Computed values

crystal	system	theory	remark	reaction threshold energy from thermochemistry at 0 K [eV]
gas-phase dissociative electron attachment e⁻ + SbH2Et → SbH2⁻ + C2H5	-	PBE0-D3(BJ)//ωB97X-D3(BJ)	not checked against measurements	0.90
gas-phase dissociative electron attachment e⁻ + Mo(NtBu)F → Mo(NtBu) + F⁻	-	PBE0-D3(BJ)//ωB97X-D3(BJ)	not checked against measurements; a ground state's spin is unsure	3.16
gas-phase dissociative ionization e⁻ + nBuSH → CH2CH2SH + C2H5⁺ + 2 e⁻	parent molecule: 1-butanethiol	CCSD(T)//ωB97X-D3(BJ)	not checked against measurements	11.79
gas-phase dissociative electron attachment e⁻ + tmeda → CH3NCH2CH2N(CH3)2⁻ + CH3	parent molecule: tetramethylethylenediamine	B2GP-PLYP-D3(BJ)//ωB97X-D3(BJ)	not checked against measurements	2.47
gas-phase dissociative ionization e⁻ + Rh(hfac)(cod) → Rh(cod)⁺ + hfac + 2 e⁻	cod: 1,5-cyclooctadiene, hfac: hexafluoroacetylacetonato	r2SCAN-D4//ωB97X-D3(BJ)	not checked against measurements	10.75
gas-phase dissociative ionization e⁻ + TaCl(NMe2) → Ta(NMe2) + Cl⁺ + 2 e⁻	-	B2GP-PLYP-D3(BJ)//ωB97X-D3(BJ)	not checked against measurements; a ground state's spin is unsure; spin-contaminated	17.93
gas-phase dissociative electron attachment e⁻ + AlMe2(SMe) → AlMe2 + SMe⁻	-	B2GP-PLYP-D3(BJ)//ωB97X-D3(BJ)	not checked against measurements	2.18
dissociative electron attachment to gas-phase TaCl4(OCH2CF3) forming OCH2CF3⁻ and TaCl4	-	PBE0-D3(BJ)//ωB97X-D3(BJ)	not checked against measurements	1.55
gas-phase dissociative ionization e⁻ + HNsBu2 → NsBu2 + H⁺ + 2 e⁻	parent molecule: di-sec-butylamine	PBE0-D3(BJ)//ωB97X-D3(BJ)	-	17.39
the gas-phase dissociative electron attachment e⁻ + RuHCl3 → RuHCl2⁻ + Cl	-	CCSD(T)//ωB97X-D3(BJ)	not checked against measurements; some of this molecule's thresholds have a large triples correction; a ground state's spin is unsure	-0.11
gas-phase dissociative electron attachment e⁻ + YCl2(NHMe) → YCl(NHMe) + Cl⁻	-	B2GP-PLYP-D3(BJ)//ωB97X-D3(BJ)	not checked against measurements	1.84
the gas-phase dissociative electron attachment e⁻ + TiF4(AsH3) → TiF4⁻ + AsH3	-	ωB97M-V//ωB97X-D3(BJ)	not checked against measurements	-1.65
dissociative electron attachment to gas-phase VO(NH2) yielding O⁻ and V(NH2)	-	PBE0-D3(BJ)//ωB97X-D3(BJ)	not checked against measurements	4.60
the gas-phase dissociative electron attachment e⁻ + RuOI2 → RuOI⁻ + I	-	CCSD(T)//ωB97X-D3(BJ)	not checked against measurements; some of this molecule's thresholds have a large triples correction; a ground state's spin is unsure	0.01
gas-phase dissociative electron attachment e⁻ + InH2(OEt) → InH(OEt)⁻ + H	-	B2GP-PLYP-D3(BJ)//ωB97X-D3(BJ)	not checked against measurements	1.02
gas-phase dissociative electron attachment e⁻ + HfCl3(OMe) → HfCl2(OMe) + Cl⁻	-	r2SCAN-D4//ωB97X-D3(BJ)	not checked against measurements	1.72
the gas-phase dissociative ionization e⁻ + Zr(NMe2)2 → Zr(NMe2)⁺ (rearranged) + NMe2 + 2 e⁻	-	r2SCAN-D4//ωB97X-D3(BJ)	not checked against measurements; a ground state's spin is unsure	9.32
formation of the Ir(CO)3⁺/H⁻ ion pair in electron collisions with free IrH(CO)3 molecules	-	PBE0-D3(BJ)//ωB97X-D3(BJ)	not checked against measurements	10.43
EI fragmentation pathway RhO + e⁻ → Rh⁺ + O + 2e⁻ (gas phase)	-	r2SCAN-D4//ωB97X-D3(BJ)	not checked against measurements; an atom's spin-orbit lowering may be too small	12.11
reaction MoCl2(CO)3(g) + e⁻ → MoCl2(CO)2(g) + CO⁺(g) + 2e⁻	-	B2GP-PLYP-D3(BJ)//ωB97X-D3(BJ)	not checked against measurements; a ground state's spin is unsure	15.12
formation of the In(OH)2⁺/Cl⁻ ion pair in electron collisions with free InCl(OH)2 molecules	-	B2GP-PLYP-D3(BJ)//ωB97X-D3(BJ)	not checked against measurements	7.91
gas-phase dissociative ionization e⁻ + AlH(nBu) → Al(nBu)⁺ + H + 2 e⁻	-	B2GP-PLYP-D3(BJ)//ωB97X-D3(BJ)	not checked against measurements	9.11
gas-phase dissociative ionization e⁻ + CaMe2 → CaMe⁺ + CH3 + 2 e⁻	-	PBE0-D3(BJ)//ωB97X-D3(BJ)	not checked against measurements	7.49
the gas-phase dissociative electron attachment e⁻ + Si(O)MeF → SiOF⁻ + CH3	-	PBE0-D3(BJ)//ωB97X-D3(BJ)	not checked against measurements	0.88
gas-phase EI fragmentation pathway PbF2 + e⁻ → PbF + F⁺ + 2e⁻	-	CCSD(T)//ωB97X-D3(BJ)	not checked against measurements	21.80
gas-phase EI fragmentation InH3(CO) + e⁻ → [InH2(CO)]⁺ + H + 2e⁻	-	CCSD(T)//ωB97X-D3(BJ)	not checked against measurements	9.40
dissociative electron ionisation of an isolated Cr(PF3)2 molecule into Cr(PF3)⁺, neutral PF3 and 2 outgoing electrons	-	r2SCAN-D4//ωB97X-D3(BJ)	not checked against measurements	6.83
gas-phase EI fragmentation pathway SiH2BrI + e⁻ → SiH2I + Br⁺ + 2e⁻	-	PBE0-D3(BJ)//ωB97X-D3(BJ)	not checked against measurements	15.54
gas-phase dissociative ionization e⁻ + InH2(NMe2) → InH2⁺ + NMe2 + 2 e⁻	-	PBE0-D3(BJ)//ωB97X-D3(BJ)	not checked against measurements	9.27
gas-phase dissociative ionization e⁻ + GeMe2F → GeMeF + CH3⁺ + 2 e⁻	-	B2GP-PLYP-D3(BJ)//ωB97X-D3(BJ)	not checked against measurements	11.40
the gas-phase dissociative electron attachment e⁻ + AsH(SiH3) → As(SiH3)⁻ + H	-	r2SCAN-D4//ωB97X-D3(BJ)	not checked against measurements	1.32
gas-phase dissociative electron attachment e⁻ + Ge(CH2SiMe3)Cl3 → Ge(CH2SiMe3)Cl2⁻ + Cl	-	ωB97M-V//ωB97X-D3(BJ)	not checked against measurements	1.04